Calculated properties

Compound  Theory  Shear modulus [GPa]  Young's modulus [GPa]
Heusler Pd2SnYb  DFT (r2SCAN)  31  86